With DFT-r2SCAN, we obtain for Y3Ir2 (R-3) a real part of the relative permittivity at 633 nm of 3.7 and an ε_2 at 633 nm of 24.
Calculations on Cs3Y3HfS8 (R-3m) with r2SCAN+rVV10 yield an average Bader charge of Cs of 0.81 e, an average Bader charge of Y of 2.03 e, an average Bader charge of Hf of 2.29 e and an average Bader charge of S of -1.35 e.